Within PET-OMAD-S (machine-learned potential), Ta4V5WC5 (space group P3m1, trigonal) is found to have a polycrystalline shear modulus in the Voigt-Reuss-Hill approximation of 101.9 GPa, a Hill-averaged Young's modulus of 266.8 GPa, an elastic tensor component C11 of 443.2 GPa, an elastic tensor component C12 of 130.2 GPa, an elastic tensor component C13 of 137.7 GPa and an elastic tensor component C33 of 407.5 GPa.
Within PET-OMAD-S+D3(BJ) (machine-learned potential), NaLiAl2Se4 (space group I-4, tetragonal) (remark: doubtful: it relaxed to a cell whose proportions differ from the given one's by over 8%) is found to have a polycrystalline shear modulus in the Voigt-Reuss-Hill approximation of 7.29 GPa, a Hill-averaged Young's modulus of 20.26 GPa, a max. Γ phonon freq. (computed cell) of 388.1 cm^-1, a formation energy referenced to the I-42d phases of LiAlSe2 and NaAlSe2 of 20.90 meV atom⁻¹, a Poisson's ratio (Hill) of 0.390 and a longitudinal sound speed in the polycrystalline material of 3.358 km s⁻¹.
PtPdAgGa (space group P4mm) was studied in PET-OMAD-S (machine-learned potential), where its polycrystalline shear modulus in the Voigt-Reuss-Hill approximation equals 54.81 GPa, its Hill-averaged Young's modulus equals 147.7 GPa, its elastic tensor component C11 equals 242.6 GPa, its elastic tensor component C12 equals 108.4 GPa, its elastic tensor component C13 equals 136.4 GPa and its elastic tensor component C33 equals 204.2 GPa.
Within MACE-MPA-0 (machine-learned potential), Sr2Pt4NiGe3 (space group P-4m2) is found to have a polycrystalline shear modulus in the Voigt-Reuss-Hill approximation of 16.57 GPa, a Hill-averaged Young's modulus of 47.02 GPa, an elastic tensor component C11 of 132.0 GPa, an elastic tensor component C12 of 55.60 GPa, an elastic tensor component C13 of 93.49 GPa and an elastic tensor component C33 of 147.1 GPa.
Within PET-MAD-S 1.6+D3(BJ) (machine-learned potential), InSiS3 (space group P-31m) is found to have a polycrystalline shear modulus in the Voigt-Reuss-Hill approximation of 20.32 GPa, a Hill-averaged Young's modulus of 51.50 GPa, an elastic tensor component C11 of 122.2 GPa, an elastic tensor component C12 of 38.62 GPa, an elastic tensor component C13 of 10.17 GPa and an elastic tensor component C33 of 36.52 GPa.
Within MACE-MPA-0 (machine-learned potential), Ta4CoSi (space group I422) is found to have a polycrystalline shear modulus in the Voigt-Reuss-Hill approximation of 93.15 GPa, a Hill-averaged Young's modulus of 247.8 GPa, an elastic tensor component C11 of 401.8 GPa, an elastic tensor component C12 of 212.8 GPa, an elastic tensor component C13 of 173.1 GPa and an elastic tensor component C33 of 300.3 GPa.
Within MACE-MPA-0 (machine-learned potential), BaPd3O4 (space group Pm-3n) is found to have a polycrystalline shear modulus in the Voigt-Reuss-Hill approximation of 65.47 GPa, a Hill-averaged Young's modulus of 170.0 GPa, an elastic tensor component C11 of 212.5 GPa, an elastic tensor component C12 of 104.6 GPa, an elastic tensor component C44 of 74.52 GPa and a max. Γ phonon freq. (computed cell) of 456.8 cm^-1.
Zr2TiN2 (space group C2/m, monoclinic) was studied in PET-OMAD-S (machine-learned potential), where its polycrystalline shear modulus in the Voigt-Reuss-Hill approximation equals 110.1 GPa, its Hill-averaged Young's modulus equals 275.9 GPa, its Poisson's ratio (Hill) equals 0.253, its longitudinal sound speed in the polycrystalline material equals 7.155 km s⁻¹, its transverse elastic wave velocity in the polycrystal equals 4.116 km s⁻¹ and its Debye temperature from elastic wave velocities equals 575.8 K.
Within EAM (force field), WCu4Al3 (space group P4/mmm, tetragonal) (remark: doubtful: it relaxed to a cell whose proportions differ from the given one's by over 8%) is found to have a polycrystalline shear modulus in the Voigt-Reuss-Hill approximation of 31.86 GPa, a Hill-averaged Young's modulus of 87.11 GPa, an elastic tensor component C11 of 162.4 GPa, an elastic tensor component C12 of 89.20 GPa, an elastic tensor component C13 of 103.7 GPa and an elastic tensor component C33 of 105.1 GPa.
Ti6NO2 (space group P-31m, trigonal) was studied in MACE-MPA-0 (machine-learned potential), where its polycrystalline shear modulus in the Voigt-Reuss-Hill approximation equals 99.11 GPa, its Hill-averaged Young's modulus equals 252.8 GPa, its elastic tensor component C11 equals 303.2 GPa, its elastic tensor component C12 equals 109.9 GPa, its elastic tensor component C13 equals 127.9 GPa and its elastic tensor component C33 equals 358.9 GPa.
Within EAM (force field), CoCu2 (space group P-6m2) is found to have a polycrystalline shear modulus in the Voigt-Reuss-Hill approximation of 54.95 GPa, a Hill-averaged Young's modulus of 145.6 GPa, an elastic tensor component C11 of 229.2 GPa, an elastic tensor component C12 of 120.2 GPa, an elastic tensor component C13 of 72.56 GPa and an elastic tensor component C33 of 260.9 GPa.
Ca3RhCu (space group Pmmn) was studied in DFT (PBEsol), where its polycrystalline shear modulus in the Voigt-Reuss-Hill approximation equals 15.82 GPa, its Hill-averaged Young's modulus equals 41.31 GPa, its Poisson's ratio (Hill) equals 0.306, its longitudinal sound speed in the polycrystalline material equals 3.807 km s⁻¹, its transverse elastic wave velocity in the polycrystal equals 2.014 km s⁻¹ and its Debye temperature from elastic wave velocities equals 231.0 K.